Calculated properties

## Pt(CO)_ads on platinum (111)
rev-vdW-DF2 results
shortest Pt-Pt bond length at the adsorbate/surface interface: 2.59 angstrom
intramolecular Pt–C bond length of the adsorbed species: 1.85 angstrom
intramolecular C–O bond length of the adsorbed species: 1.15 angstrom